{"formula": "amorphous Ga2O3", "case": "Ga atom (bonded to 4 O; 3.29 Å from the defect) at interstitial H (charge -1; as a hydroxyl; nearest metals Ga at 2.2 Å, Ga at 2.7 Å, Ga at 3.0 Å, Ga at 3.2 Å and Ga at 3.3 Å)", "xc": "LAK on r2SCAN geometries", "remark": "such values missed their lab check; a learned potential made the glass; metals trap two of the electrons, and in HSE06 such forms are almost never as stable as charge +1; includes a lasting rearrangement of the glass", "quadrupole coupling C_Q of ⁷¹Ga [MHz]": -14.3}
{"formula": "gaseous SeH(NHMe)", "case": "name: hydrido(methylamido)selenium", "xc": "ωB97X-D3(BJ)", "Se-H distance (center to ligand) [Å]": 1.480, "Se-N distance [Å]": 1.834, "H-Se-N angle [degrees]": 99}
{"formula": "a-InGaZnO4 (cooling rate 3 K/ps)", "case": "O atom (bonded to 1 In, 2 Ga and 1 Zn at 1.84 to 2.22 Å), defect-free, quenched sample 4", "xc": "HSE06 on r2SCAN geometries", "remark": "such values missed their lab check; a learned potential made the glass", "quadrupole coupling C_Q of ¹⁷O [MHz]": 1.98}
{"formula": "a-SiO2", "case": "reaction Si-O + NH3 → Si-NH2 + H-O of one molecule with one Si-O bond, mean over 3 typical bonds", "xc": "PBE0-D3(BJ) on r2SCAN+rVV10 geometries", "remark": "the same calculation in r2SCAN+rVV10 missed its lab check on reaction energies; a learned potential made the glass", "reaction energy (from the free gas and the empty glass, negative if favourable) [eV]": 1.01}
{"formula": "Al3Ir", "sg": "P63/mmc", "case": "Al-Ir divacancy", "xc": "r2SCAN", "remark": "not checked against measurements; the crystal distorts easily, so it may depend on the cell; may not be converged with the cell's size", "binding energy (positive if they attract) (Al vacancy and Ir vacancy) [eV]": 0.33}
{"formula": "isolated system of one neutral yttrium atom and one neutral platinum atom", "case": "lowest electronic state found, relative to the separate atoms", "xc": "scalar-relativistic CCSD(T)", "remark": "not checked against measurements; lacks spin-orbit coupling, which matters here", "interaction energy (1.1 Å apart) [eV]": 146.4, "interaction energy (1.2 Å apart) [eV]": 90.12, "interaction energy (1.3 Å apart) [eV]": 55.00, "interaction energy (1.4 Å apart) [eV]": 32.63, "interaction energy (1.5 Å apart) [eV]": 18.36, "interaction energy (1.6 Å apart) [eV]": 9.262}
{"formula": "the reaction SiHCl2* → SiCl2* + H* on Si-terminated C49-TiSi2(021) (axes a < c < b)", "xc": "r2SCAN+rVV10//rev-vdW-DF2", "remark": "the same calculation in rev-vdW-DF2 missed its lab check", "activation barrier from the adsorbed reactant [eV]": 0.57}
{"formula": "h-BN", "sg": "P63/mmc", "case": "Zr on B's site", "xc": "r2SCAN+rVV10 with HSE06 band edges", "remark": "this method missed its lab check on levels", "zero phonon line (hole capture at charge 0) [eV]": 3.67, "relaxation energy (hole capture at charge 0) [eV]": 0.48, "mean phonon energy (hole capture at charge 0) [meV]": 111, "classical barrier to nonradiative capture (hole capture at charge 0) [eV]": 5.31, "emission width at 300 K (hole capture at charge 0) [eV]": 0.55}